the reaction CHCCH* → CHC* + CH* on Ir(100); RPBE//rev-vdW-DF2 (remark: not checked against measurements); ΔEr (each adsorbed species calculated separately) -0.77 eV
reaction Ni(iPr-amd)* → Ni* + iPr-amd* on Al-terminated NiAl(100), iPr-amd: N,N'-diisopropylacetamidinate; rev-vdW-DF2 (remark: this method puts whole depositions too far uphill); ΔEr (each adsorbed species calculated separately) -0.30 eV
the reaction HCOOH* → CHOH* + O* on Ru(10-15) precovered with 1.8 (EtCp) per nm², 1.69 nm² cell; optB88-vdW//rev-vdW-DF2 (remark: not checked against measurements; an adsorbed state may be short-lived); ΔEr (each adsorbed species calculated separately) -0.81 eV
HCHO* decomposition to HCO* and H* on the (111) face of rhodium carrying 1.9 acetylacetonate groups per square nanometer, 1.57 nm² cell, acac: acetylacetonate; RPBE//rev-vdW-DF2 (remark: not checked against measurements); ΔEr (each adsorbed species calculated separately) -0.31 eV